First-principles data

r2SCAN predicts that Mg migration by the interstitial mechanism in MoSi2 [I4/mmm] has a Bader charge on Mg at the saddle point of 1.49 e, a Mg magnetic moment at the saddle point of 0 μ_B, a saddle-point relaxation volume of 23.8 Å^3, a minimum Mg-Si distance at the transition state of 2.23 Å and a minimum Mg-Mo distance at the transition state of 2.54 Å.